DFT results

alpha-AuF₆O₂, under 8 GPa pressure | rev-vdW-DF2 | mean density of states in a window of roughly ±0.2 eV centred on EF 0.778 states/eV per atom
1T-chromium diselenide, +1.5% (0001) biaxial strain | r2SCAN | mean density of states in a window of roughly ±0.2 eV centred on EF 0.492 states/eV per atom | average vF 4.799 10⁵ m/s | spin polarization around the Fermi energy 49.93 % | largest local spin magnetic moment μ_spin 2.869 Bohr magnetons
Y₂HfNb intermetallic (Pmm2) | LDA | mean density of states in a window of roughly ±0.2 eV centred on EF 1.234 states/eV per atom | average vF 2.522 10⁵ m/s
HfSTe (P6₃mc), at the lattice parameters of MoSTe | PBE | mean density of states in a window of roughly ±0.2 eV centred on EF 0.870 states/eV per atom
silicon carbide (C2/c) | r2SCAN (remark: doubtful: the cells may differ in a second way, such as a distortion that only some of them made, so their differences needn't come from the stated change) | mean density of states in a window of roughly ±0.2 eV centred on EF 0.084 states/eV per atom
Cu2PdSn (Fm-3m) | PBEsol | mean density of states in a window of roughly ±0.2 eV centred on EF 0.331 states/eV per atom | average vF 9.734 10⁵ m/s
bismuth nickelate (P4mm), under 6 GPa pressure | r2SCAN | mean density of states in a window of roughly ±0.2 eV centred on EF 0.274 states/eV per atom
AuLiZn₂ intermetallic (Fm3̄m) | revTPSS | mean density of states in a window of roughly ±0.2 eV centred on EF 0.243 states/eV per atom | average vF 12.99 10⁵ m/s
iron platinum boride (FePtB₂) (Amm2), at the lattice parameters of FeNiB₂ | LDA | mean density of states in a window of roughly ±0.2 eV centred on EF 0.512 states/eV per atom | average vF 2.748 10⁵ m/s | spin polarization around the Fermi energy -12.55 % | largest local spin magnetic moment μ_spin 0.151 Bohr magnetons
Ga4N (Pm-3m) | vdW-DF-C09 | mean density of states in a window of roughly ±0.2 eV centred on EF 0.468 states/eV per atom
1T-platinum diselenide (P3̄m1) | PBE+D3(BJ) | mean density of states in a window of roughly ±0.2 eV centred on EF 0.252 states/eV per atom
MnPd₂Li intermetallic (Fm3̄m) | PBE+D2 | mean density of states in a window of roughly ±0.2 eV centred on EF 0.284 states/eV per atom | average vF 6.657 10⁵ m/s | spin polarization around the Fermi energy -6.50 % | largest local spin magnetic moment μ_spin 3.823 Bohr magnetons